According to r2SCAN+D3(BJ), C11H15CuCl2N2O2 (P1) has a mh* (harmonic average over directions) of 3.417 m_e.

According to DFT-r2SCAN, SnBa3Te3S (Cm) (remark: doubtful) has a mh* (harmonic average over directions) of 3.372 m_e.

According to DFT-r2SCAN, Sr4AsBr5 (C2/m) has a mh* (harmonic average over directions) of 0.840 m_e, a Hill-averaged shear modulus GH of 10.79 GPa, a Young's modulus (Voigt–Reuss–Hill average) of 26.97 GPa, a polycrystalline Poisson's ratio ν (Hill average) of 0.249 and a longitudinal sound speed in the polycrystalline material of 2.940 km/s.

At the AK13 level, BiInKCs (R3m) (at 2 GPa) shows a mh* (harmonic average over directions) of 1.017 m_e.

At the GLLB-SC level, CdMg2I6 (C2/m) (remark: doubtful) shows a mh* (harmonic average over directions) of 0.799 m_e.

At the DFT-PBEsol level, Mo2CdCaO8 (I-4) (on the lattice of SrCaMo2O8) shows a mh* (harmonic average over directions) of 2.394 m_e and a median ħω of optical transitions of 6.821 eV.

At the r2SCAN+rVV10 level, C18H10S4 (P-1) (at 6 GPa) shows a mh* (harmonic average over directions) of 0.657 m_e.

At the DFT (LDA) level, Rb3AsS4 (I-43m) shows a mh* (harmonic average over directions) of 1.624 m_e.

At the DFT-r2SCAN level, Al5Ga3PAs7 (Pm) shows a mh* (harmonic average over directions) of 0.227 m_e.

According to mBEEF, C22H24S2 (P-1) (remark: doubtful: the result may owe much to the strain of another method's geometry) has a mh* (harmonic average over directions) of 4.381 m_e.

According to LAK, SnC2N2Se2 (P-1) (on the lattice of SnC2N2S2) has a mh* (harmonic average over directions) of 0.567 m_e.

According to DFT-r2SCAN, WIn6O12 (R-3) (+1.8% shear strain between [1-100] and [0001]) has a mh* (harmonic average over directions) of 2.960 m_e, an elastic strain energy of 1.015 meV/atom and a tangential stress of 1.461 GPa.